[r2SCAN] perfect crystal of fcc Au, pure uniaxial strain normal to (111) at 0 K, in the smallest cell, which cannot slip: mean lateral stress at the peak normal stress (tension positive) = 12.1 GPa
[r2SCAN] perfect crystal of hcp Ru, pure uniaxial strain normal to (11-22) at 0 K, in the smallest cell, which cannot slip: mean lateral stress at the peak normal stress (tension positive) = 24.6 GPa